DFT results

Crystal, System, Method, Remark, Result
H-covered Si(110), "reaction GeH4(g) + H* → GeH3* + H2(g) (exchange with a surface group; the molecule's Ge atom gives one of its own H atoms to the leaving group, and takes the surface's) at a surface Si atom, 1.25 nm² cell", rev-vdW-DF2//r2SCAN+rVV10, not checked against measurements, "activation energy with respect to the adsorbed reactant 1.93 eV; apparent activation energy (TS relative to the separated reactants) 1.78 eV; reverse barrier from the adsorbed products 2.07 eV; energetic span of the reaction path, desorption included (largest rise from any state to a later one) 1.93 eV"
otherwise clean pseudomorphic Si0.5Ge0.5(001)-2×1 on Si (−2.0% in-plane strain), "reaction PH* → P* + H* (decomposition of an adsorbed fragment; the group's H moves to a surface Ge atom that is bonded to its site) bridging neighbouring atoms of two dimers in one row (Si and Si), 2.36 nm² cell", RPBE//r2SCAN+rVV10, r2SCAN+rVV10 missed its lab check on barriers; one random arrangement of the alloy; the reference surface relaxed to a lower form, activation barrier 1.23 eV; reverse barrier 0.75 eV
"borophosphosilicate glass (Si28B6P4O75, B:P:Si = 3:2:14)", "reaction B-O + HCl → B-Cl + H-O of one molecule with one B-O bond, at the bond with the lowest transition state found", PBE0-D3(BJ) on r2SCAN+rVV10 geometries, "barely checked against measurements; the glass is a bond-switching model; probably about 0.2 eV too low, to judge by coupled cluster on molecules; the attacked bond doesn't fully break", ΔE‡ relative to the molecule's lowest minimum beside the bond 0.98 eV
hydroxylated α-quartz SiO2(0001) (9.7 geminal silanols/nm²), "etch step (*O)Si(OH)3 + H2O(g) → *OH + Si(OH)4(g) (H2O breaking the last Si-O back bond, with a neighbouring group of the surface as the proton's relay; once the site has reacted with 1 H2O), 1.44 nm² cell", HSE06-D3(BJ)//r2SCAN+rVV10 with a CCSD(T) cluster correction, r2SCAN+rVV10 missed its lab check on barriers; a higher saddle may lie on the way, reaction barrier measured from the adsorbed initial state 1.93 eV; E(TS) − E(separated reactants) 1.35 eV; reverse barrier from the adsorbed products 1.50 eV